{"compound": "clean (001) face of HfO2 in the monoclinic phase", "system": "surface Hf atom (bonded to 6 O; 0.8 Å below the adsorbate-free surface's top heavy atom) beside intact adsorbed RuCp2, coverage 0.95 per nm²", "method": "PBEsol ΔSCF on r²SCAN+rVV10 geometries", "remark": "its lab check passed, but had no case like this; the surface is metastable, as it has a lower form; its calibration, in a metal, may not carry over; a bond of the surface opens; less sure for a transition metal in a compound", "core-level Hf 4f7/2 binding energy (from the vacuum level of the adsorbate-free surface, calibrated to one measured line) [eV]": 21.52}